Computed values

With TM, we obtain for SrMgAgAuZn in C2 a near-Fermi-level density of states (DOS, window half-width ≈ 0.4 eV) of 0.476 states/eV per atom. With SOGGA, we obtain for ScZrSnC in P-3m1 a near-Fermi-level density of states (DOS, window half-width ≈ 0.4 eV) of 0.389 states/eV per atom. Calculations on Mo2GaC MAX phase in P6_3/mmc with LDA yield a near-Fermi-level density of states (DOS, window half-width ≈ 0.4 eV) of 0.595 states/eV per atom. Calculations on Sc4SeS3 in Pm-3m with PBEsol yield a near-Fermi-level density of states (DOS, window half-width ≈ 0.4 eV) of 0.556 states/eV per atom.